Simulation summary

| crystal | symmetry | theory | result |
|---|---|---|---|
| triclinic C₁₇H₁₄ClFN₂O | P1̄ | r2SCAN+rVV10 | electron effective mass in a direction tilted 19 degrees from the perpendicular to the ab plane 22 m₀; me* at 13° from [110] 49 m₀ |
| monoclinic CrP₃O₉ | Cc | r2SCAN+U | stiffness matrix element C44 51.4 GPa; stiffness matrix element C55 57.9 GPa; stiffness matrix element C66 70.0 GPa; stiffness matrix element C15 -18.3 GPa; stiffness matrix element C25 1.3 GPa; stiffness matrix element C35 1.0 GPa |